DFT results

According to r2SCAN+rVV10, α-SiO2(0001) (quartz, bare siloxane termination + 0.7 adsorbed HBr per nm²) (1.44 nm² slab cell) (remark: a rebuilt layer, which a real surface needn't reach) has a q_H from Bader charge analysis, averaged over added H with 1 O in the first coordination shell of 0.64 e and a r(H-O), average bond length for added H atoms bonded to 1 O of 0.972 Å.
At the DFT-LDA level, tetragonal (P42/nmc) Hf0.5Zr0.5O2 (clamped to the polar phase's (101) plane at 0% biaxial strain, in its own lowest orientation, one quasi-random Hf16Zr16O64 cell) (remark: the same calculation in r2SCAN+rVV10 missed its lab check) shows a direction-averaged clamped-strain static permittivity of 45.7, a clamped static out-of-plane κ for a fourfold axis about 45° to the film normal of 38.7, a lowest eigenvalue of the clamped static dielectric tensor of 19.1, an intermediate principal static dielectric constant (strain-clamped) of 57.3 and a largest principal static relative permittivity ε^S of 60.7.
According to LAK on r2SCAN geometries, a Zn atom (neighbours O at 1.89, 1.96 and 2.19 Å; nearest metal Ga at 2.52 Å; 4.31 Å from the defect) with the most spin in its sphere at an O vacancy holding one H (charge 0; as H on metal; the missing O was bonded to 3 Ga; nearest metals Ga at 1.5 Å, Ga at 2.0 Å, Ga at 2.7 Å, Zn at 2.8 Å and Zn at 3.4 Å) in amorphous GaZnO_x (Ga/Zn = 2/1) (remark: not checked against measurements; a learned potential made the glass; the isotropic part lacks core polarization; this form is never the stable one in HSE06) has an a_iso(⁶⁷Zn) of 540 MHz, a principal ⁶⁷Zn hyperfine coupling constant of smallest magnitude of 526 MHz, a principal ⁶⁷Zn HFCC (middle in magnitude) of 528 MHz and a largest-magnitude principal value of the ⁶⁷Zn hyperfine tensor of 564 MHz.
At the transition-state theory on rev-vdW-DF2//r2SCAN+rVV10 level, the reaction AlMe3 → C3H8Al* + H* (by C-H scission, on the surface's metal atoms; AlMe3 = trimethylaluminium) on clean TiN(100) (10 Pa gas pressure, 1.16 nm² cell) (remark: this method missed its lab check on sticking probabilities) shows an Arrhenius activation energy of the surface reaction starting from the adsorbed state at 250 °C of 1.75 eV, a log10(k/s⁻¹) from the adsorbed state at 250 °C of -4.1, a common logarithm of the rate coefficient for the reverse process (per second) at 250 °C of 7.5 and a log10 γ (γ = reaction probability per collision) at 250 °C of -7.1.
At the r2SCAN with spin–orbit coupling + Boltzmann transport with a constant mean free path level, CaPtSb in Pnma (relaxed using the r2SCAN functional, b the shortest axis and c the longest) (remark: not checked against measurements) shows an orbital MR (B ⊥ I, Bλ = 100 T nm, three-axis average) of 2.9 %, an orbital MR (B ⊥ I, Bλ = 1000 T nm, three-axis average) of 68 %, a longitudinal orbital magnetoresistance Δρ/ρ at Bℓ = 100 T nm, averaged over three axes of 0.71 % and a longitudinal orbital magnetoresistance Δρ/ρ at Bℓ = 1000 T nm, averaged over three axes of 15 %.
At the ωB97M-V//ωB97X-D3(BJ) level, cleavage of free AlH2I⁺ into AlHI and H with the charge retained on the H fragment (remark: not checked against measurements) shows an E_diss at 0 K of 7.56 eV.
At the PBEsol ΔSCF on r2SCAN+rVV10 geometries level, an O atom (in C5CrO5; bonded to C; one of 3 alike) of reacted Cr(CO)6 (split into C5CrO5 (on Ru) and CO (on Ru)) on O-precovered Ru(0001) (0.25 ML, hcp sites, 2×2) (surface coverage 0.99 nm⁻²) (remark: its lab check passed, but had no case like this; other products may be lower) shows an O 1s binding energy (referenced to the Fermi level, calibrated to one measured line) of 532.37 eV.
According to DFT (PBEsol), wurtzite AlN with Ga on 33.3% of the cation sites (stress-free, one quasi-random Al32Ga16N48 cell, uniform polarization reversal through the layered hexagonal structure) (remark: the same calculation in r2SCAN+rVV10 missed its lab check; real films switch at far lower fields) has an intrinsic Ec from the steepest slope of the path (forward) of 36.0 MV/cm and a theoretical intrinsic coercivity from the steepest slope of the polarization-reversal path, backward of 36.4 MV/cm.
According to r2SCAN+rVV10, the reaction BH2* → BH* + H* (decomposition of an adsorbed fragment; the group's H moves to a surface Ge atom that is three or more bonds from its site, and its B atom bonds to a surface Ge atom that is two bonds from its site) at the two atoms of one dimer (Ge-BH2 and Ge-H) on otherwise clean Ge(001)-2×1 with in-plane strain ε∥ = −1.5% (in-plane supercell area 2.48 nm²) (remark: a state with two lone dangling bonds may have a lower, spin-polarized form; the surface rearranged as it relaxed) has a H-Ge bond length of the newly formed bond in the product of 1.54 Å and a B-Ge bond length of the newly formed bond in the product of 2.05 Å.
At the ωB97X-D3(BJ) level, the gas-phase reaction Al(CH3CH(CH3)O)(CH3)2 + SiH3OH → Al(CH3CH(CH3)O)(OSiH3)(CH3) + CH4 (second reactant: a molecular model of a lone silanol, in its smallest model; surface modeled: silica) shows a ΔS_rxn at 298 K and 1 bar of -44.0 J/(mol K) and a ΣZPE(products) − ΣZPE(reactants) of 3.8 kJ mol⁻¹.
According to r2SCAN+rVV10, bis(ethylcyclopentadienyl)ruthenium adsorbed on a full inhibitor layer of (dimethylamino)trimethylsilane (bound by SiMe3(NMe2) + H* → SiC3H9* + C2H7N; 3.9 per nm²), less one molecule per cell, on amorphous Ta2O5 with 4.7 OH per nm² (1.27 nm² cell) (remark: crowded by its periodic images; one patch of a glass that a learned potential made; the slab has a lower form) has a d_min(H_molecule–H_inhibitor) of 2.13 Å, a z-position of the precursor Ru relative to the top heavy atom of the undisturbed layer of 2.5 Å and a net QTAIM (Bader) charge of the adsorbed species of -0.01 e.
According to r2SCAN meta-GGA, a periodically ordered alloy containing 1 As_Si per 8 Si lattice sites in Si in Fd-3m (Si7As (P-43m), uncharged cell, pure shear stress on (111) along [11-2], other stresses zero) has a Si–Si distance for the most elongated Si–Si neighbor pair under 17.5% shear strain of 2.379 Å, a Si–Si distance for the most elongated Si–Si neighbor pair under 21% shear strain of 2.388 Å, a Si–Si distance for the most elongated Si–Si neighbor pair under 24.5% shear strain of 2.396 Å, a Si–Si distance for the most elongated Si–Si neighbor pair under 28% shear strain of 2.404 Å, a Si–Si distance for the most elongated Si–Si neighbor pair under 31.5% shear strain of 2.413 Å and a Si–Si distance for the most elongated Si–Si neighbor pair under 35% shear strain of 2.423 Å.
According to DFT (PBEsol), anti-site disordering in TiAl in P4/mmm (degree of long-range order η = 0.49, 1 for perfect order, 0 for a random alloy) has a d_min(Al–Al) of 2.72 Å, a smallest separation between any aluminum atom and its nearest titanium neighbour of 2.67 Å and a d_min(Ti–Ti) of 2.68 Å.
At the r2SCAN+rVV10 level, a (001) superlattice composed of the perovskites SrTiO3 and BaZrO3 (2 and 2 cation planes in turn, stress-free, space group Pc, pseudocubic axes a ≤ b) (remark: this method missed its lab check; the cell is polar, so this may be a frozen ferroelectric's response; omits the quantum motion that keeps real SrTiO3 non-polar) shows a frequency of the soft mode polarized along a of 217 cm-1, a b-axis soft-mode frequency of 217 cm-1, a c-axis soft-mode frequency of 190 cm-1, a proportion of the ionic dielectric response along a arising from the soft phonon of 0.07, a soft-mode share of the b-axis lattice permittivity of 0.07 and a Δε_soft/ε_ion along c of 0.32.
According to RPBE on rescaled rev-vdW-DF2 geometries, interstitial nitrogen just below the Ni/Si-terminated (111) surface of NiSi (axes b < a < c, the most weakly bound atom of an adsorbed layer of 10.4 N atoms/nm² (8 per cell), with the others left on the surface, most stable site up to 2.15 Å deep) (remark: the same calculation in rev-vdW-DF2 missed its lab check on pure metals; a whole plane shifted sideways, so it may depend on the slab's size; metastable, as a structure with a displaced host atom lies lower) has a relative energy vs. surface N of 0.54 eV.
At the harmonic transition-state theory on optB88-vdW//rev-vdW-DF2 level, C2H2(ads) → 2 CH(ads) on Ir(111) with 16.5 preadsorbed Si atoms per nm² (slab cell with a surface area of 1.03 nm²) (remark: the same calculation in rev-vdW-DF2 missed its lab check on clean surfaces' barriers; the surface itself rearranges; the layer rearranges into a lower form than its reference; the layer has a lower arrangement that the search missed; the layer is metastable) shows a log10 kb (s⁻¹ per site, unit coverages) at 300 °C of -18.9.
At the scalar-relativistic CCSD(T) level, the tin–tantalum neutral-atom pair in isolation (state: lowest found, energy reference: free atoms) (remark: not checked against measurements; lacks spin-orbit coupling, which matters here) shows an energy relative to the separated atoms at R = 2.2 Å of -0.871 eV and an energy relative to the separated atoms at R = 2.4 Å of -1.759 eV.
At the HSE06 on r2SCAN geometries level, a Ga atom (neighbours O at 1.83, 1.87, 1.87 and 1.88 Å; nearest metal Ga at 3.01 Å; 4.72 Å from the defect) at an O vacancy (charge +1; the missing O was bonded to 1 In and 2 Ga; nearest metals In at 2.0 Å, Ga at 2.0 Å, Ga at 3.1 Å, Ga at 3.1 Å and Ga at 3.5 Å) in amorphous InGaO_x (In/Ga = 1/5) (remark: not checked against measurements; a learned potential made the glass; this method's Ga and In couplings were 30 to 70% too small in two measured radicals; the isotropic part lacks core polarization; this form is never the stable one in HSE06) shows a ⁶⁹Ga isotropic hyperfine coupling constant of 134 MHz, a ⁶⁹Ga hyperfine tensor principal component with the smallest absolute value of 129 MHz, a ⁶⁹Ga hyperfine coupling Ayy (intermediate-magnitude principal value) of 130 MHz and a ⁶⁹Ga hyperfine principal value (largest in magnitude) of 142 MHz.
At the RPBE//PBE0-D3(BJ) level, the gas-phase reaction RuH2(PF3)4 → RuH(PF3)4 + H (remark: not checked against measurements) shows a ΔrH(298 K) of 285.7 kJ mol⁻¹.
According to PBE0-D3(BJ)//ωB97X-D3(BJ), the reactant complex of the gas-phase abstraction Pt(CH3)3Cp + H → Pt(CH2)(CH3)2Cp + H2 (doublet state) (remark: not checked against measurements) has an enthalpy relative to the separated reactants at 298 K of -0.4 kJ mol⁻¹.
According to r2SCAN+rVV10 on r2SCAN geometries, an Ca atom dissolved interstitially in amorphous SiBCN with 8% H content (charge: 0, configurational average over supercells) (remark: not checked against measurements; the glass is a bond-switching model; the guest binds to a flaw of the glass in some cells; a lower path may be missing) has a migration energy barrier to a distance of 10 Å, referenced to the lowest site of 2.59 eV.
At the LAK on r2SCAN geometries level, an O atom (bonded to 2 In and 1 Ga; 3.55 Å from the defect) at interstitial H (charge -1; as H on metal; nearest metals In at 1.8 Å, In at 2.2 Å, Ga at 2.9 Å, In at 3.0 Å and Zn at 3.7 Å) in amorphous In-Ga-Zn oxide (In:Ga:Zn = 3:1:1) (remark: such values missed their lab check; a learned potential made the glass; usually not the lowest form at this charge; includes a lasting rearrangement of the glass) shows a C_Q (e²qQ/h) of ¹⁷O of 4.20 MHz.
According to LC-ωPBE-D3(BJ)/SMD//B3LYP-D4 with no outer waters and a literature proton hydration energy, the aqueous equilibrium HBr ⇌ Br⁻ + H⁺ (remark: the same calculation in ωB97M-V/SMD missed its lab check; the method's mean absolute error on like measurements is 3.8 log units) has a pKa value at 25 °C of -2.7.
According to binary-encounter-Bethe (BEB) theory on Hartree-Fock orbitals with an ωB97M-V threshold, gaseous AlMe(nBu) (name: butyl(methyl)aluminium) (remark: not checked against measurements) has a 8 eV total electron ionisation (EI) cross-section of 0.439 Å², a 10 eV total electron ionisation (EI) cross-section of 0.975 Å², a 12 eV total electron ionisation (EI) cross-section of 1.63 Å², a 15 eV total electron ionisation (EI) cross-section of 3.29 Å², a 20 eV total electron ionisation (EI) cross-section of 7.21 Å² and a 30 eV total electron ionisation (EI) cross-section of 12.6 Å².
At the r2SCAN+rVV10 level, a full inhibitor layer of aniline (bound by aniline → C6H6N* + H*) on clean amorphous Al2O3 (in-plane cell area 1.11 nm², areal density of 2.7 molecules/nm²) (remark: one patch of a glass that a learned potential made) shows an average N-Al bond length to the surface of 1.94 Å, an average Bader charge on each molecule's largest adsorbed fragment of -0.81 e and a Δμz of the cell relative to the uninhibited surface, with z along the outward normal and positive meaning positive end outward of 0.76 e Å.
At the RPBE//rev-vdW-DF2 level, PF2 surface species on a RuAl(100) slab with aluminum termination (remark: the same calculation in rev-vdW-DF2 missed its lab check; some starts fell apart, so it may be short-lived) shows a ΔE_form with HF, PH3 and H2 gases as the energy reference of -1.04 eV.
At the LAK on r2SCAN geometries level, an O atom (neighbours Ga at 1.94 Å (which has 5 O), Ga at 1.97 Å (4 O), Ga at 2.13 Å (5 O), Zn at 2.28 Å (4 O); 1.9 Å from the defect) at an O vacancy (charge +1; the missing O was bonded to 1 Ga and 3 Zn; nearest metals Zn at 1.9 Å, Zn at 2.0 Å, Zn at 2.1 Å, Ga at 2.1 Å and Ga at 3.2 Å) in amorphous GaZnO_x (Ga/Zn = 1/1) (remark: not checked against measurements; a learned potential made the glass; this form is never the stable one in HSE06) shows a ¹⁷O a_iso of -83.0 MHz, a smallest-magnitude principal component of the oxygen-17 hyperfine interaction of -73.0 MHz, a principal ¹⁷O HFCC (middle in magnitude) of -73.0 MHz and a principal value of A(¹⁷O) with the largest magnitude of -102 MHz.
According to transition-state theory on ωB97M(2)//PBE0-D3(BJ), the gas-phase reaction Mo(OMe)5 → MoH(OMe)4 + HCHO (remark: not checked against measurements; the saddle lies below the separated products) has a log10 k∞ (s⁻¹) at 200 °C of -8.1, a log10 k∞ (s⁻¹) at 300 °C of -4.3 and a log10 k∞ (s⁻¹) at 400 °C of -1.7.
At the r2SCAN meta-GGA level, interstitial C at the interfaces of SiO2 with both polar surfaces of 4H-SiC (1.0 Å into the amorphous SiO2 from interface 1, the Si face, (0001), of 4H-SiC against SiO2, bonded to 1 H + 1 O + 1 Si at charge +2, bonded to 1 O + 3 Si at charge -2) (remark: one site in one model; shallow levels aren't counted; the defect moves or rebonds away from this site) shows a stable charge state q for all Fermi levels in the 4H-SiC gap of 0.00 e.
According to CCSD(T)//PBE0-D3(BJ), the gas-phase reaction SiEtF3 → SiEtF2 + F has a bond dissociation energy at 298 K (as an enthalpy) of 687.4 kJ mol⁻¹.
According to transition-state theory on optB88-vdW//r2SCAN+rVV10, the reaction [C4H7O]* + Hf(NMe2)4 → NMe2* + [C4H7O]Hf(NMe2)3* (Hf(NMe2)4 = tetrakis(dimethylamido)hafnium) at a full inhibitor layer of butanal (bound by butanal → C4H7O* + ½ H2; 5.9 per nm²) on bare molybdenum(110) (10 Pa gas pressure, 1.54 nm² cell) (remark: not checked against measurements; from a constrained structure, not a true saddle; with estimated vibrations) has a log10(k/s⁻¹) from the adsorbed state at 250 °C of -43.2.
At the transition-state theory on r2SCAN-D4//PBE0-D3(BJ) with Lindemann falloff level, the gas-phase reaction Al(CH3CH(CH2)CH3)2(acac) → AlH(CH3CH(CH2)CH3)(acac) + CH3C(CH2)CH3 (acac: acetylacetonate) (remark: the same calculation in ωB97M-V missed its lab check on main-group rates) shows a log10 of the rate constant in s⁻¹ at 300 °C in 100 Pa of N2 of -3.5.